Mn2RhCo (Fm-3m) was studied in RPBE, where its net magnetization equals 2.02 μB per atom. triclinic Ge2SnSiO8 (P1) (2/2 SL) was studied in PBEsol, where its average nearest-neighbor distance around Sn (CN = 4) equals 1.946 angstrom. Within r²SCAN, CdZnSSe (P3m1) is found to have a ρ_calc of 4.982 g/cc, a mean nearest-neighbour distance of 2.417 angstrom, a lattice parameter a of 4.074 angstrom, a lattice parameter c of 6.696 angstrom and an average nearest-neighbor distance around Cd (CN = 4) of 2.558 angstrom. Within PBEsol, MgZnO2 (P-6m2) is found to have a cell volume per atom of 11.2 A^3/atom.